First-principles data

At the r2SCAN+rVV10 level, the (1 0 2) facet of chalcopyrite AGSe (I-42d) shows a surface energy γ of 0.5 J m⁻². According to r2SCAN+rVV10, the (1 0 1) facet of Ba2Bi3 (Immm) has a surface energy γ of 0.5 J m⁻². At the r²SCAN level, the (10-10) facet of SrGaAsO (P6_3mc) shows a surface energy γ of 0.7 J m⁻². At the r²SCAN level, the (0 1 0) facet of dicalcium aluminate (Ima2) shows a surface energy γ of 1.6 J m⁻². According to r²SCAN, the (1 0 0) facet of Sc3SnN (Pm-3m) has a surface energy γ of 1.2 J m⁻². At the r2SCAN+rVV10 level, the (113) surface of AsTeSe3 (P21/m) shows a surface energy γ of 0.1 J m⁻². According to r²SCAN, the (100) surface of Ba11Cd8Bi14 (C2/m) has a surface energy γ of 0.4 J m⁻². At the r²SCAN level, the (2 1 1) facet of SrCdF4 (I4_1/a) (remark: perhaps lowered by a distortion) shows a surface energy γ of 0.6 J m⁻². At the r2SCAN+rVV10 level, the (1 0 3) facet of Mg4ZnIn3 (P4/mmm) shows a surface energy γ of 0.7 J m⁻². At the GGA-PBEsol level, the (001) surface of Hf3GaO (Cmcm) shows a surface energy γ of 2.1 J m⁻². At the r2SCAN+rVV10 level, the (3 3 1) facet of Ba2ZnMoO6 (Fm-3m) (remark: may be polar) shows a surface energy γ of 1.3 J m⁻². According to r²SCAN, the (102) surface of AgZn2AlTe4 (I-42m) has a surface energy γ of 0.3 J m⁻². At the r²SCAN level, the (0001) facet of Zr4AsTe5 (R-3m) shows a surface energy γ of 0.1 J m⁻². According to r2SCAN+rVV10, the (11-3) surface of NbSb3O7 (P-1) has a surface energy γ of 0.6 J m⁻². At the r²SCAN level, the (1 0 0) facet of CaOs2Al10 (Cmcm) shows a surface energy γ of 1.4 J m⁻². At the r²SCAN level, the (2 0 1) facet of HoNiCu4 (Cmmm) (spin-paired calculation) shows a surface energy γ of 1.6 J m⁻². At the r²SCAN level, the (1 0 0) facet of KNbS5 (P2_1/c) shows a surface energy γ of 0.1 J m⁻². At the r²SCAN level, the (3 3 1) facet of pyrochlore gadolinium titanate shows a surface energy γ of 1.2 J m⁻². At the r²SCAN level, the (111) surface of TlICl4 (I4/mcm) shows a surface energy γ of 0.1 J m⁻². At the r²SCAN level, the (2 2 1) facet of Gd3MgO (Pm-3m) shows a surface energy γ of 1.0 J m⁻². According to r²SCAN, the (11-20) facet of ScMg3Rh4 (R-3m) has a surface energy γ of 1.7 J m⁻². According to r²SCAN, the (3 1 -1) facet of Ca2Ru3O8 (C2/m) has a surface energy γ of 1.1 J m⁻². At the r²SCAN level, the (1 1 1) facet of Ni6GaSi (P4/mmm) shows a surface energy γ of 2.2 J m⁻². At the r²SCAN level, the (10-10) surface of NbMo6 (R-3m) shows a surface energy γ of 3.1 J m⁻². At the r²SCAN level, the (1 1 0) facet of Rb3Mn2Br7 (I4/mmm) shows a surface energy γ of 0.2 J m⁻². According to r²SCAN, the (3 1 0) facet of SrGe6N8 (Imm2) has a surface energy γ of 1.7 J m⁻². At the r²SCAN level, the (0001) facet of Mg2In2Se4S (P-3m1) shows a surface energy γ of 0.0 J m⁻². According to r²SCAN, the (001) surface of Hf2ZrN4 (Pnma) has a surface energy γ of 1.5 J m⁻². At the r²SCAN level, the (110) surface of Zn4MnSe4S (Imm2) shows a surface energy γ of 0.6 J m⁻². According to r2SCAN+rVV10, the (011) surface of HgC4F6 (P-1) has a surface energy γ of 0.1 J m⁻². According to r²SCAN, the (210) surface of CuAu-ordered InGaSb2 (P-4m2) has a surface energy γ of 0.5 J m⁻². According to GGA-PBEsol, the (0001) surface of Cs8NaAu6 (R-3) has a surface energy γ of 0.1 J m⁻².